Calculated properties

formula	case	method	remark	result
Be atom occupying an Ta site in amorphous Ni50Ta50	mean over sites	PBEsol on r2SCAN geometries	not checked against measurements; a learned potential made the glass; only 2 sites gave a value	substitutional energy with respect to bulk beryllium and bulk tantalum -0.01 eV
one rhodium atom incorporated substitutionally on the tantalum sublattice 3.7 Å beneath the epsilon-TaN(10-11) surface terminated by nitrogen	-	RPBE on rescaled rev-vdW-DF2 geometries	the same calculation in rev-vdW-DF2 missed its lab check on pure metals; metastable, as a structure with a displaced host atom lies lower	E_sub (Rh replacing Ta, solid Rh and Ta as references) 4.12 eV
Sc in place of one Zr atom 4.3 Å below the Si-terminated ZrSi2(021) surface	axes c < a < b	BEEF-vdW on rescaled rev-vdW-DF2 geometries	the same calculation in rev-vdW-DF2 missed its lab check on pure metals	E_sub (Sc replacing Zr, solid Sc and Zr as references) 0.44 eV; energy of segregation from the corresponding site 4.6 Å deep to this site (negative if favorable) 0.05 eV
Ag substituting for one Ti atom in the first layer of the Ti(0001) surface	-	rev-vdW-DF2	this method missed its lab check on pure metals; magnetic, but relaxed without spin	E_sub (Ag replacing Ti, solid Ag and Ti as references) -0.58 eV; energy of segregation from the corresponding site 4.5 Å deep to this site (negative if favorable) -0.69 eV
Re atom occupying an Ti site in amorphous Ti42Si8N50	mean over sites	r²SCAN	not checked against measurements; a learned potential made the glass	substitutional energy with respect to bulk rhenium and bulk titanium 3.18 eV
Ge at one Si site 0.3 Å deep in the Si-terminated C49-TiSi2(021) slab	axes a < c < b	BEEF-vdW on rescaled rev-vdW-DF2 geometries	the same calculation in rev-vdW-DF2 missed its lab check on pure metals; the real surface would probably be partly covered by its own adatoms	E_sub (Ge replacing Si, solid Ge and Si as references) -0.35 eV; energy of segregation from the corresponding site 5.1 Å deep to this site (negative if favorable) -0.75 eV
I_Ni in NiAl(100) (Al-terminated, site depth 4.3 Å)	-	RPBE on rescaled rev-vdW-DF2 geometries	the same calculation in rev-vdW-DF2 missed its lab check on pure metals; the clean slab may be magnetic	substitution energy with I referenced to HI(g) − ½ H2(g) and Ni to ferromagnetic bulk Ni 6.16 eV
Pd_Co defect 3.0 Å beneath the Co/Si-terminated (100) surface of CoSi	-	RPBE on rescaled rev-vdW-DF2 geometries	the same calculation in rev-vdW-DF2 missed its lab check on pure metals; the clean slab may be magnetic	incorporation energy of Pd in place of Co with respect to crystalline Pd and ferromagnetic crystalline Co 0.59 eV
Ru_Si in ScSi(010) (Sc-terminated, site depth 2.1 Å)	axes c < a < b	rev-vdW-DF2	this method missed its lab check on pure metals; run without spin, though it may be magnetic	E_sub (Ru replacing Si, solid Ru and Si as references) 1.19 eV
one Hf solute atom at a substitutional site 2.0 Å under the FM Ni(111) surface	-	rev-vdW-DF2	this method missed its lab check on pure metals	incorporation energy of Hf in place of Ni with respect to crystalline Hf and ferromagnetic crystalline Ni -1.54 eV; energy of segregation from the corresponding site 4.0 Å deep to this site (negative if favorable) -0.33 eV
Bi on Ti's site in amorphous TiN	mean over sites	PBEsol on r2SCAN geometries	not checked against measurements; a learned potential made the glass	substitutional energy with respect to bulk bismuth and bulk titanium 5.76 eV
single Zn-for-Si substitution in the surface plane of Ti5Si3(0001) with mixed Si/Ti termination	-	r2SCAN+rVV10 on rescaled rev-vdW-DF2 geometries	the same calculation in rev-vdW-DF2 missed its lab check on pure metals; the slab may have a lower magnetic state	E_sub (Zn replacing Si, solid Zn and Si as references) 1.77 eV; energy of segregation from the corresponding site 5.1 Å deep to this site (negative if favorable) -0.04 eV
Ag_Si defect 5.0 Å beneath the Si/Ti-terminated (210) surface of TiSi	axes b < c < a	rev-vdW-DF2	this method missed its lab check on pure metals	E_sub (Ag replacing Si, solid Ag and Si as references) 2.44 eV
Co/Si-terminated CoSi2(110) with one Si atom in the outermost plane replaced by Sc	-	r2SCAN+rVV10 on rescaled rev-vdW-DF2 geometries	the same calculation in rev-vdW-DF2 missed its lab check on pure metals	E_sub (Sc replacing Si, solid Sc and Si as references) -0.62 eV; energy of segregation from the corresponding site 3.8 Å deep to this site (negative if favorable) -1.14 eV
substitutional Nb at a top-layer Si site of the Si-terminated PtSi(011) surface	axes b < a < c	BEEF-vdW on rescaled rev-vdW-DF2 geometries	the same calculation in rev-vdW-DF2 missed its lab check on pure metals; magnetic, but relaxed without spin	E_sub (Nb replacing Si, solid Nb and Si as references) 2.08 eV; energy of segregation from the corresponding site 5.1 Å deep to this site (negative if favorable) 0.21 eV
Li on W's site in amorphous Ni55W45	mean over sites	PBEsol on r2SCAN geometries	not checked against measurements; a learned potential made the glass; only 1 site gave a value	substitutional energy with respect to bulk lithium and bulk tungsten 1.02 eV
single Ir_Ti substitution 4.2 Å below the (100) surface of TiN	-	r2SCAN+rVV10 on rescaled rev-vdW-DF2 geometries	the same calculation in rev-vdW-DF2 missed its lab check on pure metals	E_sub (Ir replacing Ti, solid Ir and Ti as references) 7.07 eV
substitutional Sc at a site 3.7 Å below the Cu(110) surface	-	RPBE on rescaled rev-vdW-DF2 geometries	the same calculation in rev-vdW-DF2 missed its lab check on pure metals	E_sub (Sc replacing Cu, solid Sc and Cu as references) -0.13 eV
Pd in place of one Si atom 3.5 Å below the Ni-terminated δ-Ni2Si(100) surface	axes b < a < c	r2SCAN+rVV10 on rescaled rev-vdW-DF2 geometries	the same calculation in rev-vdW-DF2 missed its lab check on pure metals; the clean slab may be magnetic	E_sub (Pd replacing Si, solid Pd and Si as references) 2.45 eV
Hf atom occupying an Nb site in amorphous Ni60Nb40	mean over sites	RPBE on r2SCAN geometries	not checked against measurements; a learned potential made the glass; only 2 sites gave a value	substitutional energy with respect to bulk hafnium and bulk niobium -0.51 eV
Ta on Zr's site in amorphous ZrB2	mean over sites	r²SCAN	not checked against measurements; a learned potential made the glass	substitutional energy with respect to bulk tantalum and bulk zirconium 0.59 eV
Na on Ta's site in amorphous Ir45Ta55	mean over sites	RPBE on r2SCAN geometries	not checked against measurements; a learned potential made the glass; only 2 sites gave a value	substitutional energy with respect to bulk sodium and bulk tantalum 3.24 eV
S_Si in the outermost plane of the mixed Mo/Si-terminated tetragonal MoSi2(110) surface	S relaxes off the site	RPBE on rescaled rev-vdW-DF2 geometries	the same calculation in rev-vdW-DF2 missed its lab check on pure metals	substitution energy of S for Si (S referenced to gas-phase H2S minus H2, Si to solid Si) -0.54 eV; energy of segregation from the corresponding site 4.5 Å deep to this site (negative if favorable) -2.25 eV
Nb in place of one Ta atom 2.2 Å below the Ta(110) surface	-	rev-vdW-DF2	this method missed its lab check on pure metals	E_sub (Nb replacing Ta, solid Nb and Ta as references) 0.00 eV; energy of segregation from the corresponding site 4.6 Å deep to this site (negative if favorable) 0.02 eV